Calculated properties

r2SCAN meta-GGA predicts that Ca3Ni7B2 (space group R-3m) has a D_calc of 5.79 g cm⁻³, a cohesive energy E_c of 4.58 eV atom⁻¹ and a total DOS at the Fermi energy of 0.21 per eV per atom.
HSE06 hybrid DFT gives ZnSnF6 (zinc hexafluorostannate) (space group R-3) a theoretical band gap E_g of 6.2 eV.
r²SCAN+rVV10 gives CsLuO2 (space group P21/m) a cell volume per atom of 19 Å3/atom.
VASP (PBEsol) predicts that MoS2 doped to 10^20.5 cm⁻³ with niobium, grown at 1100 °C in 10^−1.5 bar of hydrogen with the anion chemical potential a fraction 0.8 of the way from the anion-poor to the anion-rich limit, and subsequently annealed at 475 °C (remark: hydrogen from H2 or its compound with the anion, whichever gives it the lower chemical potential) has a log₁₀(p/cm⁻³) of 20.50, a thermal ionisation energy of the acceptor of 0.0980 eV, a log₁₀ solid solubility (cm⁻³) of 20.95 and a supersaturation expressed as a chemical potential difference of -0.343 eV.
r2SCAN meta-GGA gives YFeCoSi2 (space group I-4m2) a ΔE_f of -0.7 eV atom⁻¹.
HSE06 hybrid DFT predicts that Lu2Te3 (space group R-3) has a theoretical band gap E_g of 1.5 eV.
r2SCAN meta-GGA gives a (10-12) slab of BaCuBi (space group P63/mmc) a WF of 3.1 eV.
r²SCAN+rVV10 gives KAg2AcCl6 (space group P-1) a ΔE_f of -1.9 eV atom⁻¹.
r²SCAN+rVV10 predicts that Cs2IBr (space group Pmma) has a D_calc of 4.58 g cm⁻³, an energy above the lowest-energy combination of other phases of 11 meV per atom and a cohesive energy E_c of 3.04 eV atom⁻¹.
PET-MAD, on structures that it relaxed and DFT didn't gives a (110) slab of ThIrGe2 (space group Cmcm) (remark: on (110), nearest to Ge and Th) a CH4 dissociation final-state energy E_FS (adjacent fragments, ML potential energies and geometries) of -0.13 eV.
RPBE predicts that WMo7N12 (space group Cm) (compare: mixture) has a GGA-RPBE energy gap of 0.00 eV.
r2SCAN meta-GGA predicts that RbLaV2O7 (space group Amm2) has a D_calc of 4.93 g cm⁻³, an energy above the lowest-energy combination of other phases of 97 meV per atom and a cohesive energy E_c of 5.93 eV atom⁻¹.